Simulation summary

r²SCAN gives the (001) surface plane of Ti₄TaC₅ [I4/m, tetragonal] (8.7 Å film) a density of electronic states g(E) within roughly 0.2 eV on either side of the Fermi level of 0.196 states/eV per atom.
r²SCAN predicts that the (101) surface of Nb4NiAs [P4/mcc] (7.8 Å film) has a density of electronic states g(E) within roughly 0.2 eV on either side of the Fermi level of 0.925 states/eV per atom.
HSE06 predicts that the (001) surface of LaCuGe2 [Cmcm] (8.4 Å film) has a density of electronic states g(E) within roughly 0.2 eV on either side of the Fermi level of 0.323 states/eV per atom.
v2-sregTM predicts that a (110) film of ZrTiCu (about 9 Å thick) has a density of electronic states g(E) within roughly 0.2 eV on either side of the Fermi level of 1.321 states/eV per atom.
BEEF-vdW predicts that the (100) surface of Y2Pt2Bi [P4/mbm] (3.9 Å film) has a density of electronic states g(E) within roughly 0.2 eV on either side of the Fermi level of 0.253 states/eV per atom.
optB86b-vdW gives a (100)-oriented film of Sn₄Ir (about 13 Å thick, with Ga for the outermost Sn) (remark: doubtful) a density of electronic states g(E) within roughly 0.2 eV on either side of the Fermi level of 0.548 states/eV per atom.
WC gives the (112̄0) surface plane of MgB [R3̄m, rhombohedral] (6.2 Å film) (remark: doubtful) a density of electronic states g(E) within roughly 0.2 eV on either side of the Fermi level of 0.340 states/eV per atom.
HISS gives the (101̄1) surface plane of aluminum diboride [P6/mmm, hexagonal] (10.2 Å film) a density of electronic states g(E) within roughly 0.2 eV on either side of the Fermi level of 0.068 states/eV per atom.
PBEsol gives the (101) surface plane of Al₄Ru₅Cr [P4/mmm, tetragonal] (11.6 Å film) a density of electronic states g(E) within roughly 0.2 eV on either side of the Fermi level of 0.745 states/eV per atom and a largest atomic spin magnetic moment of 0.000 μB.
vdW-DF3-opt1 predicts that the (100) surface plane of AuPt [Cmmm, orthorhombic] (5.6 Å film) (remark: doubtful) has a density of electronic states g(E) within roughly 0.2 eV on either side of the Fermi level of 0.761 states/eV per atom.
HSE06 gives the (110) surface plane of CuAg₄La₅ [P4/mmm, tetragonal] (5.2 Å film) a density of electronic states g(E) within roughly 0.2 eV on either side of the Fermi level of 1.104 states/eV per atom.
HSE06 predicts that the (100) surface of SrAu2P [I-4m2] (4.3 Å film) has a density of electronic states g(E) within roughly 0.2 eV on either side of the Fermi level of 0.451 states/eV per atom.
PBEsol predicts that Pt₂YLa [Amm2, orthorhombic] has a density of electronic states g(E) within roughly 0.2 eV on either side of the Fermi level of 0.655 states/eV per atom and an average v_F of 4.856 10⁵ m/s.
r²SCAN+SOC predicts that Sn₂ZnLu [P4/nmm, tetragonal] has a density of electronic states g(E) within roughly 0.2 eV on either side of the Fermi level of 0.370 states/eV per atom.
vdW-DF3-opt1 predicts that Y₃Ge₂Si₂ [C2/m, monoclinic] has a density of electronic states g(E) within roughly 0.2 eV on either side of the Fermi level of 0.447 states/eV per atom.
r²SCAN gives a (110)-oriented film of NbTaTi₃ (about 10 Å thick (on the ordered crystal's own axes), with Hf for the outermost Nb) a density of electronic states g(E) within roughly 0.2 eV on either side of the Fermi level of 1.473 states/eV per atom.
r²SCAN predicts that the (001) surface of Mn2Pt6Ni [Fmmm] (11.6 Å film) (remark: not the ground state) has a density of electronic states g(E) within roughly 0.2 eV on either side of the Fermi level of 0.759 states/eV per atom, a spin polarization around the Fermi energy of -7.07 % and a largest atomic spin magnetic moment of 4.276 μB.
r²SCAN gives the (100) surface plane of Pd₂La₃Si₂N₃ [I4/mmm, tetragonal] (3.9 Å film) a density of electronic states g(E) within roughly 0.2 eV on either side of the Fermi level of 0.390 states/eV per atom.
vdW-DF-C09 predicts that the (001) surface plane of TiZrN [C2/m, monoclinic] (14.8 Å film) has a density of electronic states g(E) within roughly 0.2 eV on either side of the Fermi level of 0.944 states/eV per atom.
r²SCAN+D3(BJ)-ATM predicts that ZnIr₄Nb₃ [P4/mmm, tetragonal] has a density of electronic states g(E) within roughly 0.2 eV on either side of the Fermi level of 0.752 states/eV per atom.
LDA gives the (010) surface plane of CoZr₄ [Ibam, orthorhombic] (12.6 Å film) a density of electronic states g(E) within roughly 0.2 eV on either side of the Fermi level of 1.332 states/eV per atom.
rev-vdW-DF2 gives a (101̄0)-oriented film of SnCo (about 10 Å thick, with Si for the outermost Sn) a density of electronic states g(E) within roughly 0.2 eV on either side of the Fermi level of 0.917 states/eV per atom, a spin polarization around the Fermi energy of -38.59 % and a largest atomic spin magnetic moment of 0.391 μB.
PBEsol predicts that Sc₂N [R3̄m, rhombohedral] has a density of electronic states g(E) within roughly 0.2 eV on either side of the Fermi level of 0.860 states/eV per atom, a modulus of rigidity (Hill average) of 48.76 GPa, a VRH Young's modulus of 126.4 GPa, an elastic constant C11 of 244.1 GPa, an elastic constant C12 of 64.85 GPa and an elastic constant C13 of 31.93 GPa.
HSE06 predicts that the (010) surface plane of WNb [Cmmm, orthorhombic] (9.1 Å film) has a density of electronic states g(E) within roughly 0.2 eV on either side of the Fermi level of 0.605 states/eV per atom.
r²SCAN+SOC predicts that the (100) surface plane of AlZnAu₂La [I4̄m2, tetragonal] (4.2 Å film) has a density of electronic states g(E) within roughly 0.2 eV on either side of the Fermi level of 1.100 states/eV per atom.
PBEsol gives a (110) film of WMoPt4 (about 8 Å thick, with V for the outermost Mo) a density of electronic states g(E) within roughly 0.2 eV on either side of the Fermi level of 0.974 states/eV per atom.
r²SCAN+SOC gives the (101) surface of BaAg4Zn4 [I4/m] (8.1 Å film) a density of electronic states g(E) within roughly 0.2 eV on either side of the Fermi level of 0.385 states/eV per atom.
LDA predicts that the (112̄0) surface plane of CoLa₂Si [R3m, rhombohedral] (6.1 Å film) has a density of electronic states g(E) within roughly 0.2 eV on either side of the Fermi level of 1.138 states/eV per atom.
PBEsol predicts that a (110)-oriented film of InPt₂Sc (about 9 Å thick) has a density of electronic states g(E) within roughly 0.2 eV on either side of the Fermi level of 0.406 states/eV per atom.
r²SCAN gives a (0001)-oriented film of barium (about 14 Å thick) a density of electronic states g(E) within roughly 0.2 eV on either side of the Fermi level of 1.715 states/eV per atom.
r²SCAN predicts that the (112̄0) surface plane of Ag₂Pd₇ [P3̄1m, trigonal] (9.6 Å film) (remark: doubtful) has a density of electronic states g(E) within roughly 0.2 eV on either side of the Fermi level of 1.291 states/eV per atom.
PBEsol predicts that the (101) surface plane of TaCaGe [P4/nmm, tetragonal] (10.8 Å film) has a density of electronic states g(E) within roughly 0.2 eV on either side of the Fermi level of 0.670 states/eV per atom.